Simulation summary

Hf3AlC2 MAX phase in P63/mmc was studied in DFT (r2SCAN), where its V/N equals 15.2 Å3/atom.